Simulation summary

We ran HSE06+D3(BJ) on the oxygen dangling bond (two hafnium neighbors) with added hydrogen close to the interface of amorphous HfO2 on single-layer WSe2 (a-HfO2 side of interface 1, d = 1.5 Å) (remark: one site in one model; a lower structure may be missing; not checked against measurements) and found that its passivation reaction energy (negative if exothermic) exchanging atoms with H2 molecules (Fermi level at mid-gap of monolayer WSe2) is -0.85 eV. We ran HSE06 hybrid DFT on an N dangling bond (backed by two Si) with added H near the interface of Si3N4 on Si(001) (4.2 Å into the amorphous Si3N4 from interface 2) (remark: one site in one model; a lower structure may be missing; not checked against measurements) and found that its passivation energy relative to H2 molecules (negative if exothermic) with the Fermi level at Si midgap is -1.65 eV. We ran r2SCAN meta-GGA on Al on In's site with added H near the interface of amorphous Al2O3 on amorphous In3GaZn2O8 (6.6 Å into the amorphous In3GaZn2O8 from interface 1) (remark: one site in one model; not checked against measurements) and found that its reaction energy of passivation with H2 as the atomic reservoir, EF at midgap of amorphous In3GaZn2O8 (negative if exothermic) is -1.79 eV. When a Ga vacancy with added H near the interface of amorphous HfO2 on amorphous InGa3Zn2O8 (3.0 Å into the amorphous InGa3Zn2O8 from interface 1) is calculated with r2SCAN meta-GGA (remark: one site in one model; includes a wider rearrangement of the stack; the passivant doesn't stay bonded at the defect; its depth differs with its charge; not checked against measurements), the reaction energy of passivation with H2 as the atomic reservoir, EF at midgap of amorphous InGa3Zn2O8 (negative if exothermic) is -1.88 eV. When missing O atom with 2 H atoms added, near the boundary of amorphous Al2O3 on amorphous InGaZn4O7 (a-InGaZn4O7 side of interface 1, d = 6.4 Å) is calculated with r2SCAN meta-GGA (remark: one site in one model; a lower structure may be missing; the passivant doesn't stay bonded at the defect; includes a wider rearrangement of the stack; not checked against measurements), the reaction energy of passivation with H2 as the atomic reservoir, EF at midgap of amorphous InGaZn4O7 (negative if exothermic) is -2.46 eV. We ran r2SCAN meta-GGA on an O vacancy with added H near the interface of amorphous HfO2 on amorphous InGaZn4O7 (1.0 Å into the amorphous HfO2 from interface 1) (remark: one site in one model; the defect moves or rebonds away from this site; a lower structure may be missing; the passivant doesn't stay bonded at the defect; includes a wider rearrangement of the stack; its depth differs with its charge; not checked against measurements) and found that its reaction energy of passivation with H2 as the atomic reservoir, EF at midgap of amorphous InGaZn4O7 (negative if exothermic) is -1.23 eV. When an O vacancy with added 2 H near the interface of amorphous HfO2 on amorphous In3GaZn2O8 (0.1 Å into the amorphous HfO2 from interface 1) is calculated with r2SCAN meta-GGA (remark: one site in one model; a lower structure may be missing; the passivant doesn't stay bonded at the defect; a nearby site is lower; a lower state of another sort isn't counted; not checked against measurements), the reaction energy of passivation with H2 as the atomic reservoir, EF at midgap of amorphous In3GaZn2O8 (negative if exothermic) is -1.87 eV. We ran HSE06 hybrid DFT on a Si dangling bond (backed by three N) with added H near the interface of SiO2 on Si3N4 (6.8 Å into the amorphous Si3N4 from interface 1) (remark: one site in one model; a lower structure may be missing; not checked against measurements) and found that its reaction energy of passivation with H2 as the atomic reservoir, EF at midgap of amorphous Si3N4 (negative if exothermic) is -0.08 eV.